Computed values

We ran r2SCAN on tetragonal Ni9Cu2Ga (P4/mmm, No. 123) and found that its Ni–Cu nearest-neighbor distance is 2.47 Å, its smallest nickel–nickel separation d_min is 2.47 Å and its Ni–Ga nearest-neighbor distance is 2.48 Å.